Crystal & Symmetry & Case & Method & Result \\
\hline
Cu$_{3}$TaTe$_{2}$S$_{2}$ & Cmm2, orthorhombic & - & HSE06+D3 & ΔE$_{f}$ -0.46 eV/atom \\
(010) LuGaN$_{2}$ surface & Pna2$_{1}$, orthorhombic & - & r²SCAN & surface energy per unit area 1.53 J m⁻² \\
Rh2AuSn4 & C2/m & (100) surface & r²SCAN & surface energy per unit area 0.99 J m⁻² \\
Li$_{2}$Ag$_{4}$In$_{3}$ & C2/m, monoclinic & - & r²SCAN & ΔE$_{f}$ -0.18 eV/atom \\
TiTaN & P3m1, trigonal & - & RPA on RPBE's orbitals, for r2SCAN's lowest face & surface energy γ (RPA) 2.46 J m⁻² \\
TiPt$_{5}$Si & P4/mmm, tetragonal & - & r²SCAN & mean atomic volume 15.2 Å³ per atom \\
magnesium acetylide & P4$_{2}$/mnm, tetragonal & - & RPA on RPBE's orbitals, for r2SCAN+rVV10's lowest face & surface energy γ (RPA) 0.44 J m⁻² \\
SrV3O7 & Pmmn & (121) surface & r2SCAN+U & surface energy per unit area 0.83 J m⁻² \\
thallium gallium diselenide & I4/mcm, tetragonal & - & an optimally tuned hybrid (PBE-based, with a spin-orbit correction) & offset of the lowest direct gap above the band gap, calculated with the optimally tuned hybrid 0.00 eV \\
Hf$_{2}$Bi & I4/mmm, tetragonal & - & r2SCAN+rVV10 & ΔE$_{f}$ -0.16 eV/atom \\
(10$\bar{1}$0) ScPtSn surface & P$\bar{6}$2c, hexagonal & - & r²SCAN & surface energy per unit area 1.38 J m⁻² \\
Pr$_{3}$P$_{2}$ & C2/m, monoclinic & - & r2SCAN+D4 & ΔE$_{f}$ -1.38 eV/atom \\